With mBJ, we obtain for ordered Sc0.75Ga0.25N (Cmmm) a theoretical band-gap energy of 1.51 eV.